- ordered zinc-blende InGaAs2, migration of the Ru interstitial, 1+ charge state, unpaired electrons: 1: HSE (remark: The search reached its limit of time before it had tried every likely hop, so a lower path is likelier than usual) activation energy for migration in the (0 0 1) plane 0.57 eV
- CaMgB14 in Imma, Mg vacancy: HSE E(2+/+) - E_VBM 0.26 eV, E_CBM - E(2+/+) 1.52 eV, E(+/0) - E_VBM 0.64 eV, E_CBM - E(+/0) 1.13 eV, E(0/−) - E_VBM 0.83 eV, E_CBM - E(0/−) 0.94 eV
- MgZn7O8 in P3m1, O-site F, Wyckoff site 1a, x = 0, y = 0, z = 0.38: HSE E(+/0) - E_VBM 2.77 eV, E_CBM - E(+/0) 0.04 eV
- RbSmMo2O8 in Pbcn, Mo on Sm's site: r²SCAN with HSE06 band edges (remark: 4f levels left out) E(0/−) - E_VBM 5.01 eV, E_CBM - E(0/−) 0.10 eV
- monoclinic Ga2O3, complex of Ga-site Ca and a Li interstitial: PBE0 E(+/0) - E_VBM 0.89 eV
- AsSF in P21/m, As-on-S antisite, under the most favorable growth conditions for the defect: r²SCAN+rVV10 with HSE06 band edges E_form (EF at midgap) 1.14 eV
- La2ScAlS6 in P21/c, (001) facet, terminated by a half layer of La2S2, with 2 S, ScAl, 2 S and La2S2 beneath, from the bulk band edges: r²SCAN ionization potential (IP) 5.1 eV
- CuAu3Te2 in R-3m, (0001) facet, terminated by a half layer of Cu, with Te beneath: r²SCAN+rVV10 energy of occupied surface states above the valence band maximum 0.11 eV, isotropic surface stress f (tensile positive) 0.3 N/m
- Ta4Zn3 in P6/mmm, (10-10) facet, terminated by a half layer of Ta, with 2 Zn beneath: r²SCAN electron work function 4.5 eV
- Li2O2 in P-62m, Cl on O's site, site 2e at 0 0 0.31: r²SCAN with HSE06 band edges no. of unpaired electrons for defect charge +1 0.00, no. of unpaired electrons for defect charge 0 1, no. of unpaired electrons for defect charge -1 0.00
- Ba6PtRu2O12Cl2 in P-3m1, (10-10) facet, Ba3OCl-terminated, with O beneath: r²SCAN local magnetic moment of the topmost Ru atoms 1.39 μB
- InSb3S6 in P21/m, (10-1) facet, terminated by S (out of SbS), with In and S beneath, from the bulk band edges: HSE ionization potential (IP) 6.3 eV
- thiospinel NiCo2S4, neutral S vacancy, sulfur-rich environment: r²SCAN formation energy E_f 2.7 eV
- ZrF4 in P21/c, F-site S, 4e position (0.14, 0.66, 0.52), grown under conditions most conducive to this defect: r²SCAN with HSE06 band edges (remark: further charges may be stable) E_f(q = +3, EF = E_VBM) -7.32 eV, E_f(q = +2, EF = E_VBM) -4.26 eV, E_f(q = +1, EF = E_VBM) -1.04 eV, E_f(q = 0, EF = E_VBM) 2.56 eV, E_f(q = -1, EF = E_VBM) 7.69 eV
- triclinic ZnMoO4, neutral Mo vacancy, Wyckoff 2i, x = 0.49, y = 0.01, z = 0.24, molybdenum-rich growth: r²SCAN change in net magnetisation 0.0 μB
- Sb2Te2S in R-3m, Te-on-S antisite, under the most favorable growth conditions for the defect: r²SCAN+rVV10 with HSE06 band edges E_form (EF at midgap) 0.30 eV